single Mo adatom on Ga-substituted Cu(111) (Ga in 1/4 of the top layer)
functional: PBEsol
remark: not checked against measurements; the added element's arrangement is assumed
adatom migration barrier for hopping in the most favourable direction: 0.119 eV

one Ru adatom on the Co(0001) surface biaxially compressed by 1.5%
functional: RPBE
remark: not checked against measurements
adatom migration barrier for hopping in the most favourable direction: 0.111 eV

single Mo adatom on Zn-substituted Ru(0001) (Zn in 1/4 of the top layer)
functional: PBEsol
remark: not checked against measurements; the added element's arrangement is assumed
adatom migration barrier for hopping in the most favourable direction: 1.655 eV

a single Cu adatom on Mo(110) under 1.5% of biaxial compression
functional: RPBE
remark: not checked against measurements
adatom migration barrier for hopping in the most favourable direction: 0.202 eV

single Ru adatom on 3% biaxially tensile-strained Ta(110)
functional: RPBE
remark: not checked against measurements
adatom migration barrier for hopping in the most favourable direction: 0.685 eV

single Ru adatom on Zr-substituted W(110) (Zr in 1/4 of the top layer)
functional: RPBE
remark: not checked against measurements; the added element's arrangement is assumed
adatom migration barrier for hopping in the most favourable direction: 1.700 eV